DFT results

Calculations on the gas-phase reaction TiCl4 → TiCl3 + Cl with ωB97M-V//PBE0-D3(BJ) yield an enthalpy change for the reaction at 298 K of 351.7 kJ mol⁻¹.

With PBE0-D3(BJ)//ωB97X-D3(BJ), we obtain for the gas-phase dissociative electron attachment e⁻ + GaMeCl → GaCl⁻ + CH3 (remark: not checked against measurements) a reaction threshold energy from thermochemistry at 0 K of 0.63 eV.

With rev-vdW-DF2, we obtain for solid Mn2(C8H19N2)2(NEt2)2 (C8H19N2 has SMILES CC[N-]C(C)(C)CN(C)C) (molecular crystal, space group P-1, 2 formula units per primitive cell) (remark: the crystal's bond lengths may be wrong, to judge by measurements) a ρ of 1.237 g/cm³.

With RPBE//rev-vdW-DF2, we obtain for the reaction cyclo[C(CHC)CCHCHCH]* + O* → cyclo[C(CHC)CCCHCH]* + OH* on Ir(111) an activation energy relative to the separately adsorbed reactants of 1.38 eV.

With PBEsol on rescaled r2SCAN geometries, we obtain for a suspended 0.44 nm diameter [10-10]-oriented nanowire of molybdenum phosphide in #187 (6 atoms per repeat, as Mo3P3, 300 K, current along the wire) (remark: not checked against measurements; partly reconstructed from the ideal cut; very sensitive to the Fermi level) a ballistic conductance at E − E_F = -0.2 eV of 0.824 G₀, a ballistic conductance at E − E_F = -0.1 eV of 0.996 G₀, a ballistic conductance at E − E_F = +0.1 eV of 2.03 G₀ and a ballistic conductance at E − E_F = +0.2 eV of 2.09 G₀.

With HSE06, we obtain for polar orthorhombic (Pca21) ZrO2 with Co on 3.12% of the cation sites and compensating vacancies on 1.56% of the O sites (stress-free, one quasi-random Zr31CoO63 cell) (remark: not checked against measurements) a lattice constant a of 5.261 Å, a unit-cell parameter b of 5.056 Å and a c-axis lattice constant of 5.093 Å.

With r2SCAN+rVV10, we obtain for ZrO2:Sc (Pca2₁, 6.25% cation-site substitution, 1.56% of O sites vacant for charge balance) ((001) film at -1% biaxial strain, one quasi-random Zr30Sc2O63 cell, single domain, axis 1 the long one and 3 along the polarization as counted from fluorite) (remark: not checked against measurements) an elastic stiffness constant C11 of 399 GPa, an elastic stiffness constant C22 of 386 GPa, an elastic stiffness constant C33 of 395 GPa, an elastic stiffness constant C23 of 137 GPa, an elastic stiffness constant C13 of 125 GPa and an elastic stiffness constant C12 of 172 GPa.

With RPBE//rev-vdW-DF2, we obtain for the reaction RhCl2* → RhCl* + Cl* on Rh(211) precovered with 3.7 Cl per nm² (1.07 nm² cell) (remark: this method puts whole depositions too far uphill) a surface reaction energy ΔE, each adsorbate in its own cell of 0.10 eV.